Q: What does r²SCAN+rVV10 give for the polar Pca2₁ phase of HfO2 with 3.12 cat.% Pb and compensating vacancies on 1.56% of O sites (unstressed, disorder represented by a single Hf31PbO63 quasirandom cell)?
A: The density is 10.522 g/cm^3 and the effective polar-mode frequency is 305 cm-1.

Task: estimate the r²SCAN+rVV10 result for (Ga, Ta) co-doped monoclinic ZrO2 (P21/c) with 6.25% Ga and 6.25% Ta on the cation sites (unstressed, disorder represented by a single Zr28Ga2Ta2O64 quasirandom cell).
Answer: density 6.105 g/cm^3 and effective polar-mode frequency 344 cm-1

Task: estimate the r²SCAN+rVV10 result for polar orthorhombic (Pca21) Hf0.5Zr0.5O2 with Al on 12.5% of the cation sites, Ti on 6.25% of the cation sites and compensating vacancies on 3.12% of the O sites (stress-free, one quasi-random Hf13Zr13Al4Ti2O62 cell) (remark: a more distorted form of the stress-free polar phase is lower).
Answer: density 7.399 g/cm^3 and effective polar-mode frequency 303 cm-1

Task: estimate the r²SCAN+rVV10 result for wurtzite AlN with Sc on 41.7% of the cation sites, with the dopants confined to every second basal plane (stress-free, Al28Sc20N48 cell).
Answer: density 3.372 g/cm^3, effective frequency of polar phonons polarized perpendicular to c 594 cm-1 and effective polar phonon frequency (∥ c) 519 cm-1

Q: What does r²SCAN+rVV10 give for Pca2₁ ZrO2 with Ga on 12.5% and Ta on 12.5% of the cation sites (unstressed, disorder represented by a single Zr24Ga4Ta4O64 quasirandom cell)?
A: The density is 6.562 g/cm^3 and the effective polar-mode frequency is 256 cm-1.

Task: estimate the DFT (PBEsol) result for Ru randomly substituted for Rh in cubic rhodium aluminide (Pm-3m) (concentration 24% on the rhodium sublattice, 11.8 per 100 sites overall).
Answer: density 8.20 g/cm^3 and volume change relative to the perfect crystal with the same number of lattice sites (uncertainty at least 0.5 percentage points) 0.0 %

Task: estimate the r²SCAN+rVV10 result for wurtzite GaN alloyed with Gd at 8.33% of the cation sites ((0001) film, biaxial strain ε = -2%, one quasi-random cation arrangement in a Ga44Gd4N48 cell).
Answer: density 6.567 g/cm^3, effective frequency of polar phonons polarized perpendicular to c 555 cm-1 and effective polar phonon frequency (∥ c) 521 cm-1

Task: estimate the r²SCAN+rVV10 result for strontium-doped HfO2, monoclinic P21/c polymorph, 3.12% cation-site substitution, 1.56% of O sites vacant as compensation (in-plane cell vectors of the polar phase's (001) plane scaled by +1% biaxial strain, own orientation of lowest energy, one special quasi-random Hf31SrO63 cell).
Answer: density 9.929 g/cm^3 and effective polar-mode frequency 330 cm-1

Q: What does r²SCAN+rVV10 give for HfO2 in the monoclinic P21/c phase with cation-site fractions of 6.25% La and 6.25% Al and a compensating O-site vacancy fraction of 3.12% (unstressed, disorder represented by a single Hf28La2Al2O62 quasirandom cell)?
A: The density is 9.527 g/cm^3 and the effective polar-mode frequency is 298 cm-1.

Task: estimate the r²SCAN+rVV10 result for wurtzite Al0.67Sc0.33N alloyed with Y at 8.33% of the cation sites ((0001) film, biaxial strain ε = -2%, one quasi-random cation arrangement in an Al28Sc16Y4N48 cell).
Answer: density 3.654 g/cm^3, effective frequency of polar phonons polarized perpendicular to c 593 cm-1 and effective polar phonon frequency (∥ c) 494 cm-1

Q: What does DFT (PBEsol) give for Al randomly substituted for Ti in hexagonal titanium (P6_3/mmc) (12.0 defects per 100 lattice sites)?
A: The density is 4.56 g/cm^3 and the volume change relative to the perfect crystal with the same number of lattice sites (uncertainty at least 0.5 percentage points) is -1.2 %.

Task: estimate the r²SCAN+rVV10 result for monoclinic (P21/c) HfO2 with Mg on 6.25% of the cation sites and compensating vacancies on 3.12% of the O sites (clamped to the polar phase's (001) plane at +2% biaxial strain, in its own lowest orientation, one quasi-random Hf30Mg2O62 cell).
Answer: density 9.691 g/cm^3 and effective polar-mode frequency 345 cm-1